DFT results

compound, symmetry, theory, result
Tl5LaBr8, I-4, r²SCAN+rVV10, Bader volume averaged over Tl sites 30.7 Å^3; Bader volume averaged over La sites 21.4 Å^3; Bader volume averaged over Br sites 34.5 Å^3
Na5CoF8, "Cmmm, #65", r²SCAN+U, Bader volume averaged over Na sites 8.2 Å^3; Bader volume averaged over Co sites 7.2 Å^3; Bader volume averaged over F sites 16.9 Å^3
Al8O5(BO4)(BO3)3, C2/m, r²SCAN, Bader volume averaged over Al sites 3.3 Å^3; Bader volume averaged over B sites 1.5 Å^3; Bader volume averaged over O sites 14.7 Å^3
Ba6MgAl2, "Immm, #71", r²SCAN, Bader volume averaged over Ba sites 41.6 Å^3; Bader volume averaged over Mg sites 70.5 Å^3; Bader volume averaged over Al sites 47.7 Å^3
AgAlSi3O8, "P-1, #2", r²SCAN, Bader volume averaged over Ag sites 20.8 Å^3; Bader volume averaged over Al sites 3.5 Å^3; Bader volume averaged over Si sites 2.7 Å^3; Bader volume averaged over O sites 17.1 Å^3
MgIrGa2, P21/c, r²SCAN, Bader volume averaged over Mg sites 6.1 Å^3; Bader volume averaged over Ir sites 27.2 Å^3; Bader volume averaged over Ga sites 16.3 Å^3
YMgPd5As2, "P4/mmm, #123", r²SCAN, Bader volume averaged over Y sites 15.5 Å^3; Bader volume averaged over Mg sites 5.7 Å^3; Bader volume averaged over Pd sites 19.0 Å^3; Bader volume averaged over As sites 18.0 Å^3
Y2ScInC, "P4/mmm, #123", r²SCAN, Bader volume averaged over Y sites 16.7 Å^3; Bader volume averaged over Sc sites 13.1 Å^3; Bader volume averaged over In sites 44.6 Å^3; Bader volume averaged over C sites 19.5 Å^3
CaNiCuSi, "R3m, #160", r²SCAN, Bader volume averaged over Ca sites 14.5 Å^3; Bader volume averaged over Ni sites 17.6 Å^3; Bader volume averaged over Cu sites 17.2 Å^3; Bader volume averaged over Si sites 20.0 Å^3
Ba2Zn4GaSi3, "P-4m2, #115", r²SCAN, Bader volume averaged over Ba sites 24.8 Å^3; Bader volume averaged over Zn sites 16.8 Å^3; Bader volume averaged over Ga sites 20.5 Å^3; Bader volume averaged over Si sites 23.5 Å^3
EuTc(PO4)2, "C2/m, #12", r²SCAN, Bader volume averaged over Eu sites 17.9 Å^3; Bader volume averaged over Tc sites 10.9 Å^3; Bader volume averaged over P sites 2.8 Å^3; Bader volume averaged over O sites 14.7 Å^3
Hf2Cr3Fe, C2/m, r²SCAN, Bader volume averaged over Hf sites 14.9 Å^3; Bader volume averaged over Cr sites 14.9 Å^3; Bader volume averaged over Fe sites 16.4 Å^3
BaPdNpTe3, P21/m, r²SCAN+rVV10, Bader volume averaged over Ba sites 28.3 Å^3; Bader volume averaged over Pd sites 21.3 Å^3; Bader volume averaged over Np sites 23.4 Å^3; Bader volume averaged over Te sites 42.0 Å^3
Zr3TlS, "Cmcm, #63", r²SCAN, Bader volume averaged over Zr sites 18.0 Å^3; Bader volume averaged over Tl sites 31.1 Å^3; Bader volume averaged over S sites 21.1 Å^3
BaZn3Al3, "P21/m, #11", r²SCAN, Bader volume averaged over Ba sites 28.4 Å^3; Bader volume averaged over Zn sites 23.1 Å^3; Bader volume averaged over Al sites 15.9 Å^3
TiAlGe, "Cmcm, #63", r²SCAN, Bader volume averaged over Ti sites 11.3 Å^3; Bader volume averaged over Al sites 15.5 Å^3; Bader volume averaged over Ge sites 20.3 Å^3
LiTi3N4, "Cmmm, #65", r²SCAN, Bader volume averaged over Li sites 2.7 Å^3; Bader volume averaged over Ti sites 7.4 Å^3; Bader volume averaged over N sites 12.3 Å^3
RbSn2BrCl4, "I4/mcm, #140", r²SCAN+rVV10, Bader volume averaged over Rb sites 27.3 Å^3; Bader volume averaged over Sn sites 23.0 Å^3; Bader volume averaged over Br sites 29.4 Å^3; Bader volume averaged over Cl sites 33.3 Å^3
SrMg2Sn2, "P4/nmm, #129", r²SCAN, Bader volume averaged over Sr sites 22.5 Å^3; Bader volume averaged over Mg sites 8.2 Å^3; Bader volume averaged over Sn sites 50.7 Å^3
Sc2FeRh, "P4/mmm, #123", r²SCAN, Bader volume averaged over Sc sites 10.8 Å^3; Bader volume averaged over Fe sites 21.7 Å^3; Bader volume averaged over Rh sites 23.6 Å^3
Cs3Ir2H9, "P63/mmc, #194", r²SCAN, Bader volume averaged over Cs sites 39.3 Å^3; Bader volume averaged over Ir sites 21.4 Å^3; Bader volume averaged over H sites 9.7 Å^3
K2Cu2GeS4, "P2/c, #13", r²SCAN, Bader volume averaged over K sites 20.5 Å^3; Bader volume averaged over Cu sites 13.9 Å^3; Bader volume averaged over Ge sites 12.7 Å^3; Bader volume averaged over S sites 28.0 Å^3
CsTl2NbS4, "I-42m, #121", r²SCAN+rVV10, Bader volume averaged over Cs sites 34.0 Å^3; Bader volume averaged over Tl sites 31.5 Å^3; Bader volume averaged over Nb sites 14.5 Å^3; Bader volume averaged over S sites 33.1 Å^3
RbBiCuCl6, "C2, #5", r²SCAN+U+rVV10, Bader volume averaged over Rb sites 28.9 Å^3; Bader volume averaged over Bi sites 20.6 Å^3; Bader volume averaged over Cu sites 11.1 Å^3; Bader volume averaged over Cl sites 33.3 Å^3